According to PBEsol on HSE06 geometries, an O monovacancy (V_O) in monoclinic ZrO2 (space group P2_1/c, No. 14) (charge +1, spin 1/2, on the O site with 3 Zr at a mean 2.09 Å, about C1 symmetry, nucleus: Zr with 6 O at 2.05 to 2.17 Å, 4.15 Å from the atom with the most spin) (remark: not checked against measurements) has a ⁹¹Zr quadrupole coupling constant CQ of -61.6 MHz.
At the r²SCAN on HSE06 geometries level, N on the O site complexed with an O monovacancy (N_O–V_O) in monoclinic HfZrO4 (space group Pc, No. 7) (polar orthorhombic phase, Hf and Zr in alternate (001) planes, charge 0, spin 1/2, on the O site with 1 Hf and 2 Zr at a mean 2.11 Å and the O site with 2 Hf and 2 Zr at a mean 2.19 Å, about C1 symmetry, nucleus: Zr with 5 O at 2.04 to 2.26 Å and 1 N at 2.07 Å, 3.93 Å from the atom with the most spin) shows a ⁹¹Zr quadrupole coupling constant CQ of -42.0 MHz and a local spin population from Voronoi analysis of 0.133 electrons.